1. MgPb2GeS4 (Pmm2): SevenNet-0 (machine-learned potential) lowest ω_opt(Γ) (< 0 if imaginary) -142.4 cm⁻¹
2. CoMo (R-3m): r2SCAN+SOC (remark: not the ground state) theoretical band gap E_g 0.00 eV